Calculated properties

Ta₂NbC₃(10-10) surface (space group P-3m1, #164), 10.9 Å film / GGA-PBEsol / density of states within about 0.2 eV of the Fermi level: 0.415 states/eV per atom
Rh5Ge2Si (space group Pbam), Ga substituting for Si, 1 in 4 / vdW-DF2 / density of states within about 0.4 eV of the Fermi level: 0.533 states/eV per atom
clinopyroxene magnesium metagermanate, platinum substitutional on magnesium (Pt_Mg) (site 1 of 2), 1 in 8 / r²SCAN+rVV10 / substitution energy: 8.03 eV
AlSiTe (space group R-3m, #166), 2D sheet, 1 layer / LDA+SOC / mean electron effective mass: 0.42 electron masses
GeSi₂O₆(010) surface (space group C2/c, #15), 11.1 Å film / HSE / electron affinity: 3.02 eV
SrSnS₂(100) surface (space group P2₁/m, #11), 8.4 Å film / r²SCAN / electron affinity: 3.02 eV
Sr₆Pt₂Pd, film with its surfaces parallel to the (10-10) planes, about 13 Å thick (on the ordered crystal's own axes) / HSE / calculated band gap: 0.00 eV
Al₁₁InSb₁₂ (space group Cm, #8) / HSE / density of states within about 0.4 eV of the Fermi level: 0.255 states/eV per atom / energy of mixing from InSb and AlSb in the Cmcm structure: 10.50 meV/atom
WRu₃CoSi₅ (space group P4mm, #99), manganese substitutional on ruthenium (Mn_Ru) (next to 1 Co, 4 Ru, 8 Si and 1 W), 1 in 12 / GGA-PBEsol / density of states within about 0.4 eV of the Fermi level: 0.477 states/eV per atom
SrYGa₄(100) surface (space group I-4m2, #119), 4.2 Å film / r²SCAN+SOC / work function: 3.33 eV
AlPSe₃ (space group R3, #146), 2D sheet, 2 layers / vdW-DF3-opt2 (remark: doubtful) / ionization potential: 4.53 eV
InGa₂Al₂N₅ (space group Imm2, #44), neutral indium antisite on the gallium site (In_Ga), 30-atom cell, from the pure elements / optB88-vdW (remark: doubtful: it includes the strain energy of another functional's geometry) / formation energy: 1.71 eV
Sr5Ga2Bi (space group Fmmm), Al substituting for Ga, 1 in 8 / r²SCAN / density of states within about 0.4 eV of the Fermi level: 0.801 states/eV per atom
anticotunnite lithium oxide, iridium substitutional on lithium (Ir_Li) (4-fold site), 1 in 32 / HSE (remark: doubtful: the result may have an error that comes from the set-up or the analysis) / mean distance from the doped site to its 4 nearest neighbours: 2.130 Å
HfTi₃N₄ (space group C2/m, #12), molybdenum substitutional on titanium (Mo_Ti) (site 2 of 3), 1 in 18 / GGA-PBEsol / density of states within about 0.4 eV of the Fermi level: 0.391 states/eV per atom
hafnium germanate (HfGeO₄) (space group I4₁/a, #88) / HSE / calculated widest gap near the Fermi level: 6.178 eV / calculated gap between filled and empty levels: 6.178 eV
PtAl₈ (space group I4/mmm, #139) / HSE / density of states within about 0.4 eV of the Fermi level: 0.340 states/eV per atom
Ca₂MgS₃ (space group Immm, #71) / GGA-PBEsol / calculated smallest direct gap: 3.058 eV
tantalum dioxide (TaO₂) (space group I4₁/a, #88), niobium substitutional on tantalum (Nb_Ta), 1 in 8 / r²SCAN / substitution energy: 0.07 eV
Rb₂ZnAsH(100) surface (space group P2₁/m, #11), 13.4 Å film / HSE / electron affinity: 0.75 eV
Al2BP2As (space group I-4m2), (100) surface, 3.6 Å film / r²SCAN / electron affinity: 3.42 eV
SrAg₂Al₅ (space group Immm, #71) / HSE / density of states within about 0.4 eV of the Fermi level: 0.254 states/eV per atom
PbBiSbO₆ (space group P312, #149) / r²SCAN / hole mass (harmonic mean over directions): 0.678 m_e / shear modulus (Hill average): 41.02 GPa / Young's modulus (Hill average): 107.8 GPa / energy of mixing from PbSb2O6 and PbBi2O6 in the P-31m structure: 6.134 meV/atom / Poisson's ratio (Hill average): 0.314 / longitudinal speed of sound in a polycrystal: 4.467 km/s
Mg₃Au₂Ag₂ (space group C2/m, #12), indium substitutional on magnesium (In_Mg) (next to 2 Ag, 6 Au and 6 Mg), 1 in 12 / MS-PBEl / substitution energy: 0.64 eV